Computed values

MgYScAl [F-43m], (110) surface, 5.0 Å film / vdW-DF3-opt2 (remark: doubtful: it includes the strain energy of another functional's geometry) / specific surface energy 1.27 J/m2
Ga6 In2 S1 Se7 [P3m1, trigonal], point defect As$_\text{Se}$ (site 3 of 7), sublattice concentration 1/21 / PET-OMat-S+D3(BJ) (machine-learned potential) / energy of substitution 1.30 eV
CaCdFe2Ge4O12 [C2] / PBEsol / net magnetization 0.41 μ_B/atom
Cu4 Ni1 [I4/m, tetragonal] / r2SCAN+rVV10 / heat of formation 0.02 eV/atom
Pb5 Se4 Te1 [Immm, orthorhombic], (100)-oriented surface, 8.7 Å thick film / LDA / ionization potential 4.70 eV
ScAgP2Se6 [P-31c] / HISS / computed VBM–CBM gap 2.96 eV
Cd7 S7 Te1 Zn1 [R3m, rhombohedral], point defect V$_\text{S}^{0}$ (site 6 of 7), 48-atom cell, chemical potentials of the pure elements / HSE06 (remark: doubtful: it includes the strain energy of another functional's geometry) / E$_{form}$ 3.02 eV
Ag4 Cu1 [P4/nmm, tetragonal], (100)-oriented surface, 4.3 Å thick film / PBEsol / mean NN distance 2.646 Å / shortest interatomic distance d$_{min}$ 2.379 Å